CoIn2Zr6 [P-62m, #189] by r²SCAN => slope of ln(magnetic moment) vs. ln(volume) 0.75, bulk modulus B 105 GPa
Cu4Ga2Zn3 [R-3m, #166] by r²SCAN => V/N 13.6 A^3/atom
RbCuAm2S4 [Cmcm] by r²SCAN => 4p-projected electron count per Rb site in the occupied bands 6.0, occupied Rb 4p band center relative to the Fermi level -10.92 eV, 3d-projected electron count per Cu site in the occupied bands 9.6, occupied Cu 3d band center relative to the Fermi level -2.39 eV, 6d-projected electron count per Am site in the occupied bands 2.0, 5f-projected electron count per Am site in the occupied bands 6.5
MnO6PdY2 [P2_1/c, #14] by r²SCAN+U => elastic stiffness constant C46 -3.6 GPa